Crystal; Symmetry; System; Theory; Remark; Result
Mg2WMoO6; R3, rhombohedral; N_O center (site 2 of 2), 1 in every 24 substituted; DFT (PBEsol); doubtful: the cell isn't fully relaxed; "density of electronic states g(E) within roughly 0.4 eV on either side of the Fermi level 0.382 states/eV per atom; spin polarization near the Fermi level -11.17 %; total spin moment per cell 3.66 μ_B; maximum local spin moment 1.224 μ_B"
dihafnium sulfide (Hf2S); P6_3/mmc, hexagonal; -; LAK; -; density of electronic states g(E) within roughly 0.4 eV on either side of the Fermi level 0.406 states/eV per atom
HfZrTaSe6; P3m1, trigonal; Te_Se center (site 2 of 6), 1 in every 24 substituted; r2SCAN+D3(BJ); -; density of electronic states g(E) within roughly 0.4 eV on either side of the Fermi level 0.273 states/eV per atom
Hf3Nb4C2N5; P1; O substituting for N (site 3 of 5), 1 in 10; GAM; doubtful: the cells may differ in a second way, such as a distortion that only some of them made, so their differences needn't come from the stated change; density of electronic states g(E) within roughly 0.4 eV on either side of the Fermi level 0.304 states/eV per atom
TiZnIn2; P4/mmm, tetragonal; Li_Zn center, 1 in every 8 substituted; r2SCAN meta-GGA; -; density of electronic states g(E) within roughly 0.4 eV on either side of the Fermi level 0.357 states/eV per atom
Nb5AsTe2; Pm, monoclinic; dopants far apart; r2SCAN meta-GGA; -; "density of electronic states g(E) within roughly 0.4 eV on either side of the Fermi level 0.608 states/eV per atom; pair interaction energy E_int (negative values indicate attraction) -1.147 eV"
Mg4IrRhSn2; P-6m2; neutral Rh-on-Mg antisite (next to 1 Ir, 4 Mg, 3 Rh and 3 Sn), 32-atom cell; HSE03; -; density of electronic states g(E) within roughly 0.4 eV on either side of the Fermi level 0.368 states/eV per atom
TiTa3Nb2C3; P3m1, trigonal; -; DFT-LDA; -; density of electronic states g(E) within roughly 0.4 eV on either side of the Fermi level 0.556 states/eV per atom